First-principles data

AgSnBi (P42/mmc) | HSE12+SOC | calculated energy gap 0.0 eV
Pb4HgSeTe4 (I4mm) | TM | density of states within about 0.2 eV of the Fermi energy 0.348 states/eV per atom
HfZr3P4 (P-3m1) | vdW-DF | density of states within about 0.4 eV of the Fermi energy 0.315 states/eV per atom
ZnYSbO (P4/nmm) | HSE06 | calculated lowest direct bandgap 1.200 eV
ScIrFeB2 (I-4m2) | LDA | net magnetic moment μ 0.1 μB per atom
HgSn₂PbTe₄ (Cmmm) | HSE06 | density of states within about 0.2 eV of the Fermi energy 0.118 states/eV per atom
Au₄CoRu₄ (I4/mmm), -3.6% (100) biaxial strain, out-of-plane dimension fixed | PBEsol | calculated energy gap 0.0 eV
SiO₂ (silica) (P2₁2₁2₁) | PBEsol | hole eff. mass (directional harmonic avg.) 1.789 m₀
PbCu₂Se₂Te (Imm2) | LDA (remark: doubtful: it includes the strain energy of another functional's geometry) | formation enthalpy -0.1 eV/atom
Pb4SnS4Te (I4mm) | r2SCAN | calculated lowest direct bandgap 0.755 eV
hexagonal SnMn₃ | r2SCAN | formation enthalpy 0.0 eV/atom
GaAl₂Ni₃Zr₃ (Amm2) | PBEsol+DMFT | largest long-lived d-shell local moment in the paramagnetic state 0.064 μ_B | maximum short-time (τ = 0) d-shell moment 1.046 μ_B | QP mass enhancement 1.087
W₂Si₃Ge (Amm2), -1.2% axial strain in the [100] direction | LAK | calculated energy gap 0.0 eV
Pd₅V (Cmmm), (100) in-plane biaxial strain of -2.4% | PBEsol+DMFT | largest long-lived d-shell local moment in the paramagnetic state 1.062 μ_B | maximum short-time (τ = 0) d-shell moment 2.148 μ_B | QP mass enhancement 1.648
PtCo2Ni9 (P4/mmm), at 4 GPa | EAM (force field) | compression modulus 207 GPa
orthorhombic iron(II) disulfide, [010] axis strained by +2.4%, remaining dimensions unchanged | PBEsol | me* 1.47 m₀